DFT results

At the PBE level, HfCoNi₂Si₄ (space group Pm) shows a lattice parameter along the a axis of 5.016 angstrom, a lattice parameter b of 3.447 angstrom, a c lattice constant of 6.603 angstrom, a density ρ of 7.043 g/cc, a mean NN distance of 2.352 angstrom and an interaxial angle β in the conventional cell of 105.3 deg.